PBE0-D3(BJ) gives the gas-phase reaction GeH2(NH2Me) → GeH2 + MeNH2 a Ge-N internuclear distance to the outgoing ligand in the undissociated reactant of 2.149 angstrom, a cumulative Wiberg-Mayer bond order of the leaving ligand to the remaining fragment of 0.53, a k_rel (relaxed force constant) of the bond undergoing dissociation of 101 N/m, a QTAIM charge of the leaving ligand in the reactant of 0.13 e and a vertical bond dissociation energy, electronic energy only of 128 kJ mol⁻¹.

PBE0-D3(BJ) gives the gas-phase reaction GeCl4(NCMe) → GeCl4 + MeCN (NCMe: acetonitrile) (remark: a ligand is only loosely held) a Ge-N internuclear distance to the outgoing ligand in the undissociated reactant of 3.869 angstrom, a cumulative Wiberg-Mayer bond order of the leaving ligand to the remaining fragment of 0.00, a QTAIM charge of the leaving ligand in the reactant of 0.00 e and a vertical bond dissociation energy, electronic energy only of 14 kJ mol⁻¹.

PBE0-D3(BJ) predicts that the gas-phase reaction GeH2(NMe2)2 → GeH2(NMe2) + NMe2 has a Ge-N internuclear distance to the outgoing ligand in the undissociated reactant of 1.826 angstrom, a cumulative Wiberg-Mayer bond order of the leaving ligand to the remaining fragment of 0.87, a k_rel (relaxed force constant) of the bond undergoing dissociation of 328 N/m, a QTAIM charge of the leaving ligand in the reactant of -0.54 e and a vertical bond dissociation energy, electronic energy only of 315 kJ mol⁻¹.